DFT results

Compound  Symmetry  Method  Remark  Formation energy [eV atom⁻¹]  observed
AlB5As6  Amm2  r²SCAN  doubtful: it includes the strain energy of another functional's geometry  0.37  -
Fe₂IrGa  Fm3̄m, no. 225  SevenNet-l3i5 (machine-learned potential)  -  -0.10  -
CdCo₃Mn₄O₁₂  Im3̄, no. 204  PBE+U  -  -1.59  -
Ta₂NbMoC₄  R3m, no. 160  rev-vdW-DF2  doubtful: it includes the strain energy of another functional's geometry  -0.49  -
SiGe  P6₃/mmc, no. 194  PBE+D2  doubtful: it includes the strain energy of another functional's geometry  0.31  -
InAl₂PAs₂  Imm2, no. 44  PBEsol+D3(BJ)  doubtful: it includes the strain energy of another functional's geometry  -0.30  -
SiSn  I4̄m2, no. 119  PET-OMAD-S (machine-learned potential)  -  0.27  -
Hg3Bi2  Pn-3m  SevenNet-0 (machine-learned potential)  -  0.21  -
Ti₂Nb₃N₅  R3̄m, no. 166  r²SCAN  doubtful: it includes the strain energy of another functional's geometry  -1.46  -
wurtzite silicon carbide  -  PBE+D3(BJ)  -  -0.28  SiC (phase not stated): formation enthalpy -65.3 kJ/mol (298 K, marked uncertain)
Li₂PTaO₆  R3, no. 146  LDA  -  -2.73  -
ZrNF  P-43m  GGA-PBEsol  -  -2.53  -
SbAsTa₂O₈  P1, no. 1  GGA-PBEsol  -  -2.22  -
La₂TiNiS₆  Fm3̄m, no. 225  GGA-PBEsol  -  -1.40  -
PbSi₂N₄  P2₁/m, no. 11  optB88-vdW  -  -0.33  -
NaLiSc₂Se₄  P4/mmm, no. 123  rev-vdW-DF2  -  -1.48  -